| formula | symmetry | system | theory | total net spin on magnesium atoms [electrons] | total net spin on oxygen atoms [electrons] | total net spin on osmium atoms [electrons] |
|---|---|---|---|---|---|---|
| MgO | Fm-3m | Os on Mg's site, charge +2, spin 1, about D4h symmetry | PBEsol on HSE06 geometries | 0.04 | 0.62 | 1.34 |